PBE0-D3(BJ)//ωB97X-D3(BJ) predicts that the gas-phase ion-pair formation e⁻ + Ga(tBu) → Ga⁺ + tBu⁻ + e⁻ (remark: not checked against measurements) has a reaction threshold energy from thermochemistry at 0 K of 8.31 eV.
B2GP-PLYP-D3(BJ)//ωB97X-D3(BJ) gives the ionizing collision of an electron with a free SO2F molecule producing SO2 + F⁺ + 2e (remark: not checked against measurements) a reaction threshold energy from thermochemistry at 0 K of 19.09 eV.
B2GP-PLYP-D3(BJ)//ωB97X-D3(BJ) gives CH⁻ formation from C4H2 by gas-phase DEA with loss of neutral CHCC (parent molecule: butadiyne) (remark: not checked against measurements) a reaction threshold energy from thermochemistry at 0 K of 7.70 eV.
B2GP-PLYP-D3(BJ)//ωB97X-D3(BJ) gives the gas-phase dissociative electron attachment e⁻ + AlMe2(dmp) → AlMe(dmp) + CH3⁻ (dmp: 3-dimethylaminopropyl) (remark: not checked against measurements) a reaction threshold energy from thermochemistry at 0 K of 3.65 eV.
CCSD(T)//ωB97X-D3(BJ) predicts that dissociative electron attachment to gas-phase TiCl(OH)3 producing TiCl(OH)2⁻ and OH (remark: not checked against measurements; a large triples correction; a ground state's spin is unsure) has a reaction threshold energy from thermochemistry at 0 K of 3.99 eV.
B2GP-PLYP-D3(BJ)//ωB97X-D3(BJ) predicts that SiH3⁻ formation from Ir(SiH3)(CO)2 by gas-phase DEA with loss of neutral Ir(CO)2 (remark: not checked against measurements; includes a large, rough spin-orbit shift) has a reaction threshold energy from thermochemistry at 0 K of 1.78 eV.
PBE0-D3(BJ)//ωB97X-D3(BJ) predicts that the gas-phase dissociative electron attachment e⁻ + CHF2CHF2 → CHF2CF2⁻ + H (parent molecule: 1,1,2,2-tetrafluoroethane) (remark: not checked against measurements) has a reaction threshold energy from thermochemistry at 0 K of 2.82 eV.
B2GP-PLYP-D3(BJ)//ωB97X-D3(BJ) gives the gas-phase dissociative ionization e⁻ + SiCl2(SMe2) → SiCl(SMe2)⁺ + Cl + 2 e⁻ (remark: not checked against measurements) a reaction threshold energy from thermochemistry at 0 K of 10.39 eV.
CCSD(T)//ωB97X-D3(BJ) gives the gas-phase ion-pair formation e⁻ + AsMe2(NCO) → AsMe(NCO)⁺ + CH3⁻ + e⁻ (remark: not checked against measurements) a reaction threshold energy from thermochemistry at 0 K of 10.62 eV.
CCSD(T)//ωB97X-D3(BJ) predicts that Cl atom elimination from FeCl2(CO) upon gas-phase electron capture to leave the FeCl(CO)⁻ anion (remark: not checked against measurements) has a reaction threshold energy from thermochemistry at 0 K of 1.98 eV.
PBE0-D3(BJ)//ωB97X-D3(BJ) gives the gas-phase dissociative electron attachment e⁻ + Mo(OMe) → Mo⁻ + OCH3 (remark: not checked against measurements) a reaction threshold energy from thermochemistry at 0 K of 2.53 eV.
r2SCAN-D4//ωB97X-D3(BJ) gives the gas-phase ion-pair formation e⁻ + SnMe(SiH3) → SnMe⁺ + SiH3⁻ + e⁻ (remark: not checked against measurements) a reaction threshold energy from thermochemistry at 0 K of 7.65 eV.